Simulation summary

When the (10-10) face of KSnAs in P63mc (film thickness 14.2 Å) is calculated with GGA-PBEsol (remark: doubtful: the cells may differ in a second way, such as a distortion that only some of them made, so their differences needn't come from the stated change), the work function is 3.5 eV.
When a slab cut parallel to the (010) plane of Be3ZnO4 (ca. 10 Å thick, in the ordered crystal's own setting) is calculated with GGA-PBEsol, the work function is 4.5 eV.
When a nanosheet of HfSnS2Se2 in Pm (layer count 2) is calculated with r2SCAN+rVV10 (remark: doubtful), the work function is 6.2 eV.
We ran GGA-PBEsol on the (11-20) face of InGa4Sb5 in R3m (film thickness 6.6 Å) (remark: doubtful) and found that its work function is 4.6 eV.
We ran DFT-LDA on a nanosheet of vanadium disulfide (VS2) in P-3m1 (layer count 2) and found that its work function is 5.8 eV.
We ran DFT-LDA on the (11-20) face of MoIr in P-6m2 (film thickness 4.1 Å) and found that its work function is 5.1 eV.
We ran DFT-LDA on the (11-20) face of Ni2AsI in P-6m2 (film thickness 5.6 Å) and found that its work function is 4.4 eV.
We ran GGA-PBEsol on the (10-10) face of NiAs-type vanadium phosphide in P63/mmc (film thickness 8.0 Å) and found that its work function is 4.8 eV.
We ran GGA-PBE on the (100) face of IrPd2NiGe2 in P4/nmm (film thickness 5.6 Å) and found that its work function is 4.8 eV.
When a slab cut parallel to the (111) plane of gold (Au) (thickness ≈ 12 Å, Pt substituted for the outermost Au) is calculated with GGA-PBEsol, the work function is 5.9 eV.
We ran GGA-PBEsol on the (100) face of SrNi2Ge2 in I4/mmm (film thickness 12.4 Å) and found that its work function is 3.9 eV.
When the (100) surface of TiPtSi2 in Pmn21 (8.0 Å film) is calculated with GGA-PBE, the work function is 4.4 eV.
When the (001) face of CrB-type vanadium monoboride in Cmcm (film thickness 4.5 Å) is calculated with GGA-PBE, the work function is 4.1 eV.
We ran GGA-PBE on a slab cut parallel to the (100) plane of CoCuAl (thickness ≈ 7 Å, Sn substituted for the outermost Al) (remark: doubtful) and found that its work function is 4.3 eV.
As measured, Si (Fd-3m) has a work function of 4.85 eV (single crystal, (001) face, 2x1 reconstructed clean surface). When the (001) face of silicon-II (film thickness 12.4 Å) is calculated with r²SCAN, the work function is 4.6 eV.
When the (10-10) face of CoNi2Si6 in P-3m1 (film thickness 6.6 Å) is calculated with GGA-PBE, the work function is 4.8 eV.